{"formula": "TaCuAs2", "sg": "Pnma", "case": "no spin", "xc": "r²SCAN", "formation enthalpy [eV per atom]": -0.12}
{"formula": "copper molybdenum oxide (Cu₂MoO₄)", "sg": "#125", "xc": "r²SCAN", "total magnetic moment per atom [μ_B/atom]": 0.00}
{"formula": "silver tantalum fluoride (AgTaF₈)", "sg": "#60", "xc": "r²SCAN+rVV10", "formation enthalpy [eV per atom]": -2.54}
{"formula": "MnSc₄AlNb₆O₂₄", "sg": "#2", "xc": "r²SCAN", "total magnetic moment per atom [μ_B/atom]": 0.00}
{"formula": "thallium magnesium sulfide (Tl₂MgS₂)", "sg": "#72", "xc": "r²SCAN+rVV10", "total magnetic moment per atom [μ_B/atom]": 0.00}
{"formula": "Sc₄GeTe₃", "sg": "#65", "xc": "r²SCAN+rVV10", "mass density [g/cm³]": 5.45, "signed distance to the hull of all other phases (positive above) [meV/atom]": 13, "crystal binding energy relative to isolated atoms [eV per atom]": 4.84, "DOS at EF [per eV per atom]": 0.48}
{"formula": "W-Ga compound WGa₂", "sg": "#180", "xc": "r²SCAN", "average volume per atom [Å³/atom]": 15.2}
{"formula": "iron cobalt silicide (FeCo₃Si₄)", "sg": "#146", "case": "(101̄1)-oriented surface, slab: large", "xc": "r²SCAN", "energy of adsorption of H₂O (r²SCAN meta-GGA) [eV]": -0.71, "energy of adsorption of NH₃ (r²SCAN meta-GGA) [eV]": -1.17, "r2SCAN adsorption energy difference (H₂O minus NH₃) [eV]": 0.47}
{"formula": "Ca2AuO2Cl", "sg": "R-3m", "case": "(0001) surface", "xc": "r²SCAN", "ionisation energy [eV]": 6.69}
{"formula": "Cd2(CO3)F2", "sg": "Pbcn", "xc": "HSE06", "calculated smallest direct gap [eV]": 4.13, "calculated E_gap with SO coupling [eV]": 4.13, "mass density [g/cm³]": 5.76, "signed distance to the hull of all other phases (positive above) [meV/atom]": 46}
{"formula": "Mg₉Sb₂AsN₃", "sg": "#123", "xc": "a search for surface states (r²SCAN+rVV10)", "remark": "may differ on a face or cut of like energy", "calculated band gap narrowing due to unoccupied surface states [eV]": 0.39, "calculated in-gap extent of occupied surface states above the bulk VBM [eV]": 0.00, "calculated portion of the bandgap spanned by surface states [eV]": 0.39}
{"formula": "Zr₃GeO₈", "sg": "#121", "xc": "HSE06", "calculated energy band gap [eV]": 5.73}
{"formula": "calcium magnesium rhodium phosphide (CaMg₃Rh₇P₆)", "sg": "#166", "case": "(404̄1)-oriented surface", "xc": "RPBE", "O adsorption energy (RPBE) [eV]": -0.19, "RPBE adsorption energy of CO [eV]": -1.12, "O adsorption energy minus CO adsorption energy (RPBE) [eV]": 0.93}
{"formula": "Li-Pt-Cu-Sn compound Li₃PtCu₅Sn₃", "sg": "#36", "xc": "r²SCAN", "remark": "with spin-orbit coupling", "signed distance to the hull of all other phases (positive above) [meV/atom]": 42}
{"formula": "(100) TiVGaGeC surface", "sg": "#62", "xc": "r²SCAN", "surface formation energy [J/m2]": 1.37}
{"formula": "Pd-Pt-Au-Hg compound Pd₆PtAu₂Hg₉", "sg": "#65", "xc": "r²SCAN", "mass density [g/cm³]": 15.59, "DOS at EF [per eV per atom]": 0.399}
{"formula": "Hf-Mn-Al compound Hf₂MnAl₃", "sg": "#166", "case": "(101̄1)-oriented surface", "xc": "r²SCAN", "surface formation energy [J/m2]": 1.87}
{"formula": "NaGdZn₆V₁₆O₄₈", "sg": "#5", "xc": "a learned potential, harmonic, on a structure that the potential relaxed and DFT didn't", "lowest zone-center optical phonon frequency (MLIP, imaginary shown as negative) [cm⁻¹]": -76, "MLIP highest zone-center phonon frequency without the non-analytical correction [cm⁻¹]": 983, "minimum phonon frequency over cell-doubling q-points with a machine-learned interatomic potential (negative values denote imaginary frequencies) [cm⁻¹]": -74, "wavenumber of the largest imaginary mode from a machine-learned force field (written as negative, 0 if absent) [cm⁻¹]": -76, "highest phonon frequency from a machine-learned interatomic potential [cm⁻¹]": 987}
{"formula": "magnesium scandium aluminum oxide (MgSc₄Al₆O₁₆)", "sg": "#13", "case": "neutral vacant oxygen site", "xc": "r²SCAN", "total magnetic moment change ΔM upon vacancy formation [Bohr magnetons]": 0.00}
{"formula": "Hf-Os-Ga compound Hf₂Os₃Ga₂", "sg": "#139", "xc": "r²SCAN", "average volume per atom [Å³/atom]": 15.8}
{"formula": "CuGa₃P₂S₂", "sg": "#115", "xc": "DD-r²SCANH with spin-orbit coupling", "calculated energy band gap [eV]": 1.85}
{"formula": "Cu-Be compound CuBe₃", "sg": "#115", "xc": "r²SCAN", "average volume per atom [Å³/atom]": 8.7}
{"formula": "CsSc₆Fe₂Os₂Te₂", "sg": "#123", "xc": "r²SCAN", "modulus of elasticity in shear [GPa]": 28, "Young's modulus E [GPa]": 69}
{"formula": "HfSnO3", "sg": "R-3", "xc": "evGW0", "calculated energy band gap [eV]": 4.30}